* Li₂TlMnBr₆ (space group P-1), neutral missing Br atom (site 3 of 3), 30-atom cell, from the pure elements: PET-OMat-S (machine-learned potential) formation enthalpy 0.77 eV
* YCuSi (space group P63/mmc), Zn substituting for Si, 1 in 8: r2SCAN+SOC mean density of states in a window of roughly ±0.4 eV centred on EF 0.461 states/eV per atom
* La₂Rh₃AlSi₄ (space group P-4m2): PBEsol mean density of states in a window of roughly ±0.4 eV centred on EF 0.573 states/eV per atom
* Ag₂GeS₃ (010) (space group Cc), 6.0 Å film: r2SCAN ⟨dNN⟩ 2.280 angstrom, height difference between the highest and lowest nuclei in the film 4.816 angstrom, shortest interatomic distance 2.151 angstrom
* CuZn2P2O8 (space group P-1): DD-RSH-CAM computed E_LUMO − E_HOMO 7.377 eV, largest atomic spin magnetic moment 0.893 Bohr magnetons
* IrSbP (space group P2₁/c): PBEsol volume 18.4 Å3/atom
* TaIrZn₂ (space group F-43m): PBEsol E_f -0.26 eV/atom
* HgIn2PbCl4 (space group C2/m), (010) surface, 6.5 Å film: r2SCAN E_vac − E_VBM 5.31 eV
* BaYIn₂ (space group P4/mmm): HSE06 mean density of states in a window of roughly ±0.2 eV centred on EF 0.546 states/eV per atom, average vF 5.724 10⁵ m/s
* YCu₄AlGa (space group I-4m2): r2SCAN mean density of states in a window of roughly ±0.4 eV centred on EF 0.330 states/eV per atom, mixing enthalpy with respect to I4/mmm YCu₄Al₂ and I4/mmm YCu₄Ga₂ -6.255 meV per atom
* Ca₂LaSbO₆ (001) (space group P2₁/c), 16.5 Å film: r2SCAN (remark: doubtful: the cells may differ in a second way, such as a distortion that only some of them made, so their differences needn't come from the stated change) E_vac − E_VBM 4.64 eV
* D019 WIr₃ (space group P6₃/mmc), Cu substitutional on W, 1 in 6: PBEsol substitution energy E_sub 1.61 eV